At the hybrid DFT (HSE06) level, a Pt atom occupying a Ga lattice site (Pt(Ga)) in wurtzite GaN (charge +1, spin 1, about Cs symmetry, nucleus: Ga with 4 N at 1.94 to 1.95 Å, 3.28 Å from the atom with the most spin, mean of 2 alike) (remark: the ground state is unsure) shows a ⁶⁹Ga quadrupole coupling constant of 6.00 MHz, a quadrupolar asymmetry parameter η_Q of 0.87, a spin density integrated over the atom's Voronoi cell of 0.006 electrons, a site-projected net spin of s character (PAW sphere) of -0.001 electrons, an integrated p spin density inside the atomic PAW sphere of -0.001 electrons and a d-projected spin magnetization within the atom's PAW sphere of 0.007 electrons.